[BEEF-vdW] WMo2Cr (space group #216), -2.25% biaxial strain in the (001) plane: volume = 14.5 Å3/atom
[DFT-r2SCAN] SnGe3S2Se2 (space group R3m) (remark: doubtful: it relaxed to a cell whose proportions differ from the given one's by over 8%): volume = 23.7 Å3/atom
[PET-OMAD-S (machine-learned potential)] RuGe2 (space group #12), at 5 GPa: volume = 14.8 Å3/atom
[DFT-PBEsol] NaSeO4 (space group #2): formation energy per atom = -0.95 eV per atom
[MS-B86bl] Pd2B (space group #140): formation energy per atom = -0.14 eV per atom
[DFT-PBEsol] YCuSnS3 (space group P21/m): formation energy per atom = -1.12 eV per atom
[DFT-PBEsol] BaPbZr2O6 (space group #44): formation energy per atom = -2.95 eV per atom
[DFT-PBEsol] half-Heusler ErPtBi, +1% biaxial strain in the (001) plane (remark: doubtful): average DOS within approximately ±0.2 eV of the Fermi level = 2.776 states/eV per atom, E_strain = 2.375 meV atom⁻¹